We ran HSE06-D3(BJ)//r²SCAN+rVV10 on MoCl5 adsorbed on a full inhibitor layer of (dimethylamino)dimethyl(octyl)silane (bound by SiMe2(nOct)(NMe2) + H* → SiC10H23* + C2H7N; 2.8 per nm²) on OH-terminated amorphous SiO₂ (4.1 OH nm⁻²) (1.45 nm² supercell) (remark: not checked against measurements; one patch of a glass that a learned potential made; the slab has a lower form) and found that its molecular adsorption energy (negative if bound) is -0.98 eV.
We ran optB88-vdW//r²SCAN+rVV10 on MoF6 adsorbed on a full inhibitor layer of acetic acid (bound by AcOH → C2H3O* + O* + ½ H2; 3.9 per nm²) on clean (110) surface of molybdenum (1.54 nm² supercell) (remark: not checked against measurements; the adsorbed precursor is ionized, so this holds only at about one per cell) and found that its molecular adsorption energy (negative if bound) is -1.19 eV.
We ran ωB97M-V//r²SCAN+rVV10 on bis(cyclopentadienyl)dihydridomolybdenum adsorbed on OH-terminated amorphous HfO₂ (6.7 OH nm⁻²) (1.19 nm² supercell) (remark: not checked against measurements; one patch of a glass that a learned potential made) and found that its molecular adsorption energy (negative if bound) is -1.53 eV.
We ran r²SCAN+rVV10 on TiBr4 adsorbed on a full inhibitor layer of aniline (bound by aniline → C6H6N* + ½ H2; 4.5 per nm²) on bare TiN(100) surface (1.78 nm² supercell) (remark: not checked against measurements) and found that its molecular adsorption energy (negative if bound) is -0.47 eV.
When tricarbonyl(1,3-cyclohexadiene)ruthenium adsorbed on a full inhibitor layer of butanethiol (bound by BuSH → C4H9S* + ½ H2; 6.1 per nm²) on clean (111) surface of copper (1.48 nm² supercell) is calculated with r²SCAN+rVV10 (remark: not checked against measurements), the molecular adsorption energy (negative if bound) is -0.37 eV.
When tetrakis(dimethylamido)molybdenum adsorbed on a full inhibitor layer of aniline (bound by aniline → C6H6N* + ½ H2; 2.7 per nm²), less one molecule per cell, on clean (110) surface of tungsten (1.48 nm² supercell) is calculated with optB88-vdW//r²SCAN+rVV10 (remark: not checked against measurements; its electronic state is in doubt), the molecular adsorption energy (negative if bound) is -1.07 eV.
We ran rev-vdW-DF2//r²SCAN+rVV10 on bis(ethylcyclopentadienyl)ruthenium adsorbed on a full inhibitor layer of benzenethiol (bound by PhSH → C6H5S* + ½ H2; 1.9 per nm²) on clean (0001) surface of ruthenium (1.57 nm² supercell) (remark: not checked against measurements) and found that its molecular adsorption energy (negative if bound) is -0.69 eV.
We ran optB88-vdW//r²SCAN+rVV10 on MoO2Cl2 adsorbed on a full inhibitor layer of aniline (bound by aniline + OH* → C6H6N* + H2O; 3.3 per nm²), less one molecule per cell, on (0001)-oriented hexagonal La₂O₃ with a hydroxyl-terminated surface carrying 10.0 OH sites per nm² (1.20 nm² supercell) (remark: not checked against measurements; includes a rearrangement of the surface; the slab has a lower form; the surface has many forms, and lower ones may exist) and found that its molecular adsorption energy (negative if bound) is -1.64 eV.